Crystal & Symmetry & Case & Method & Remark & Defect formation energy [eV] & expt. \\
\hline
Mg$_{3}$Zn$_{2}$O$_{5}$ & R$\bar{3}$m, #166 & neutral V$_{\mathrm{Zn}}$ center, 40-atom cell, μ$_{i}$ = μ$_{i}$(pure element) & PET-OMat-S (machine-learned potential) & - & 4.66 & - \\
Si$_{4}$C$_{3}$Ge & P$\bar{4}$m2, #115 & neutral Si$_{\mathrm{Ge}}$ center, 32-atom cell, μ$_{i}$ = μ$_{i}$(pure element) & r²SCAN & - & -0.27 & - \\
Cu2Sb & P4/nmm & neutral Cu vacancy (12-fold site), 24-atom cell, Sb-rich & GGA-PBEsol & - & 0.43 & - \\
rhombohedral ZnIn2S4 & R3m & neutral S vacancy (next to 3 In and 1 Zn), 28-atom cell, from the pure elements & LDA & doubtful: it includes the strain energy of another functional's geometry & 2.20 & - \\
palladium (Pd) & Fm$\bar{3}$m, #225 & neutral O$_{\mathrm{i}}$ center, 27-atom cell, μ$_{i}$ = μ$_{i}$(pure element) & LDA & doubtful: it includes the strain energy of another functional's geometry & -0.48 & - \\
Ti$_{2}$CdZnO$_{6}$ & No. 146 & neutral Zn on the Cd site, 40-atom supercell, referenced to the pure elements & r2SCAN+D3(BJ)-ATM & doubtful: it includes the strain energy of another functional's geometry & -0.35 & - \\
Ba$_{2}$LaCu$_{2}$TlO$_{7}$ & Pmm2, #25 & neutral V$_{\mathrm{O}}$ center (site 4 of 4), 26-atom cell, μ$_{i}$ = μ$_{i}$(pure element) & MACE-MPA-0 (machine-learned potential) & - & 2.25 & - \\
ruthenium diboride (RuB$_{2}$) & Pmmn, #59 & neutral V$_{\mathrm{B}}$ center, ruthenium-rich, 24 atoms/cell & LAK & doubtful: it includes the strain energy of another functional's geometry & 0.66 & - \\
Ga$_{2}$TeSe & - & neutral V$_{\mathrm{Te}}$ center (site 3 of 3) in a sheet, 36-atom cell, μ$_{i}$ = μ$_{i}$(pure element) & revPBE & doubtful: it includes the strain energy of another functional's geometry & 1.99 & - \\
Li$_{2}$TaNbO$_{6}$ & R3, #146 & neutral Nb$_{\mathrm{Li}}$ center (site 1 of 2), 40-atom cell, μ$_{i}$ = μ$_{i}$(pure element) & GGA-PBEsol & doubtful: it includes the strain energy of another functional's geometry & 2.59 & - \\
RuAl$_{2}$ & I4/mmm, #139 & neutral H$_{\mathrm{i}}$ center, ruthenium-rich, 27 atoms/cell & GGA-PBEsol & doubtful: it includes the strain energy of another functional's geometry & 0.76 & - \\
CdCuSb & F-43m & neutral Cd vacancy, 24-atom cell, from the pure elements & MACE-MPA-0 (machine-learned potential) & - & 0.41 & - \\
W2SSeTe2 & P3m1 & neutral W vacancy (next to 3 S and 3 Te), 24-atom cell, from the pure elements & r²SCAN & doubtful: it includes the strain energy of another functional's geometry & 3.21 & - \\
Ge3Si7 & R3m & neutral Si vacancy (site 4 of 7), 40-atom cell, Si-rich & GGA-PBE & doubtful: it includes the strain energy of another functional's geometry & 2.82 & - \\
HfSn$_{2}$GeO$_{8}$ & Immm, #71 & neutral V$_{\mathrm{Sn}}$ center, 24-atom cell, μ$_{i}$ = μ$_{i}$(pure element) & MACE-MPA-0 (machine-learned potential) & - & 10.78 & - \\
diamond cubic elemental silicon & - & neutral V$_{\mathrm{Si}}$ center, 32-atom cell, μ$_{i}$ = μ$_{i}$(pure element) & SCC-DFTB (tight binding) & doubtful & 4.49 & Si (Fd-3m): vacancy formation energy 3.6 eV (error 0.2 eV) \\
Cd$_{2}$SeTe & R3m, #160 & neutral V$_{\mathrm{Cd}}$ center (next to 1 Se and 3 Te), 28-atom cell, μ$_{i}$ = μ$_{i}$(pure element) & TPSS & doubtful: it includes the strain energy of another functional's geometry & 2.24 & - \\
Ga$_{2}$AlN$_{3}$ & P6$_{3}$mc, #186 & neutral F$_{\mathrm{i}}$ center, 36-atom cell, μ$_{i}$ = μ$_{i}$(pure element) & LDA & doubtful: it includes the strain energy of another functional's geometry & -0.06 & - \\
Ge13Si3 & Cm & neutral Ge vacancy (site 12 of 13), 32-atom cell, Ge-rich & revPBE & doubtful: it includes the strain energy of another functional's geometry & 1.84 & - \\
gold (Au) & Fm$\bar{3}$m, #225 & neutral C$_{\mathrm{i}}$ center, 27-atom cell, μ$_{i}$ = μ$_{i}$(pure element) & MACE-MPA-0 (machine-learned potential) & - & 4.26 & - \\
KInS2 & R-3m & neutral F interstitial, 28-atom cell, from the pure elements & SevenNet-l3i5+D3(BJ) (machine-learned potential) & - & -2.46 & - \\
TaNbAl$_{6}$ & Cmmm, #65 & neutral V$_{\mathrm{Al}}$ center (site 1 of 3), 32-atom supercell at -0.75% (010) epitaxial strain ({001} in tetragonal indexing), pure-element chemical potentials & r2SCAN+SOC & doubtful: it includes the strain energy of another functional's geometry & 2.29 & - \\
TiSi & Cmmm & neutral Ti vacancy, 32-atom cell, Si-rich & GGA-PBE & - & 0.57 & - \\
GeSb2S4 & R3m & neutral Ge-on-Sb antisite (site 2 of 2), 28-atom cell, from the pure elements & SCAN & doubtful: it includes the strain energy of another functional's geometry & -0.11 & - \\